Experimentally, unstrained KCu4S3 (KCu4S3 type, P4/mmm) has a = 3.908, c = 9.28 Å (single crystal, X-ray diffraction). Experimentally, unstrained KCu4S3 (tetragonal, P4/mmm) has a density of 4.565 g/cm³ (X-ray density). Calculations on KCu4S3 (P4/mmm) (+2% (001) biaxial strain) with r²SCAN yield a lattice parameter a of 3.928 Å, a lattice parameter c of 9.115 Å, a mass per unit volume of 4.598 g/cm^3, an average nearest-neighbour interatomic distance of 2.452 Å, a d_min(Cu–first shell) of 2.301 Å and a longest Cu–neighbour distance in the first coordination sphere of 2.887 Å.
With GGA-PBEsol, we obtain for CdMnS2 (Cm) an effective mass of electrons of 0.26 mₑ.
With MS-PBEl, we obtain for Ni2Si3Ge (Pn-3m) an electronic DOS in a window of about ±0.4 eV centered on the Fermi energy of 0.268 states/eV per atom.
Calculations on Mn2MoS4Se2 (P3m1) with rev-vdW-DF2 yield a formation energy per atom of -0.61 eV atom⁻¹.
Calculations on Mn2CoAl (F-43m) (under biaxial strain of +1.5% in the (110) plane, other dimensions fixed) with r²SCAN yield a largest atomic spin magnetic moment of 3.641 Bohr magnetons, a strain-induced change in total energy of 6.312 meV per atom and a mean in-plane normal stress in the tension-positive convention of 5.198 GPa.
With GGA-PBEsol, we obtain for In2PbFeCl6 (R-3) a lattice parameter a of 7.470 Å, a lattice parameter c of 16.74 Å, a mass per unit volume of 4.344 g/cm^3, an average nearest-neighbour interatomic distance of 2.604 Å, a d_min(In–first shell) of 3.113 Å and a longest In–neighbour distance in the first coordination sphere of 3.176 Å.
With MACE-MPA-0 (machine-learned potential), we obtain for Ti5Ga6 (Cmmm) a bulk modulus B_0 of 120 GPa.
Calculations on Tl2LiMnH6 (P-3m1) (at p = 6 GPa) with PBEsol+DMFT yield a largest long-lived d-shell local moment in the paramagnetic state of 1.912 Bohr magnetons, a largest equal-time local magnetic moment of any d shell of 2.370 Bohr magnetons and an effective mass enhancement of 4.593.
With optPBE-vdW, we obtain for CdMg2Zn2SeTe4 (Cm) (remark: doubtful: it includes the strain energy of another functional's geometry) a formation energy per atom of -0.68 eV atom⁻¹.
Calculations on V3Mn2ReCo3Pt3 (P-1) (-1.5% biaxial strain in the (100) plane) with GGA-PBEsol (remark: doubtful) yield a lattice parameter a of 5.168 Å, a lattice parameter b of 5.146 Å, a lattice parameter c of 6.277 Å, a mass per unit volume of 13.72 g/cm^3, an average nearest-neighbour interatomic distance of 2.544 Å and a d_min(Co–first shell) of 2.532 Å.
With GGA-PBEsol, we obtain for Na2I3BrF2 (I4mm) a bulk modulus B_0 of 17 GPa.
With rVV10, we obtain for C12Cl8AuN5O3 (C2) (remark: without LO-TO splitting) a highest-frequency Γ mode without LO–TO splitting of 2226 cm⁻¹.